crystal, space group, theory, density [g/cm³], cohesive energy [eV/atom]
monoclinic Ga(OH)F2, #9, DFT-r2SCAN, 4.50, 4.19